compound	symmetry	method	result
tetragonal BaPd4Bi2	I4/mcm, no. 140	DFT (r2SCAN)	net moment 0.00 μB/atom
cubic PuIn3	Pm-3m, no. 221	r2SCAN, with independent particles	film's extinction coefficient k at 365 nm 2.80; film's refractive index n at 365 nm 1.57
orthorhombic Zn2PN3	Cmc21, no. 36	rev-vdW-DF2	net moment 0.00 μB/atom
rhombohedral Cs8NaAu6	R-3, no. 148	Meep, on r2SCAN	contrast of the mask's dense lines 97.7 %; mask's difference in best focus between two pitches 10.8 nm
orthorhombic Sc3Sn7	Cmmm, no. 65	DFT (r2SCAN)	bulk modulus 67 GPa
monoclinic Sr3Zn3Al	C2/m, no. 12	DFT (r2SCAN)	energy of formation -0.23 eV/atom
orthorhombic BaCaSn2 (010)	Cmcm, no. 63	DFT (r2SCAN)	work function 2.15 eV
tetragonal CaMg14ZnO16	I4/mmm, no. 139	hybrid DFT (HSE06)	net moment 0.00 μB/atom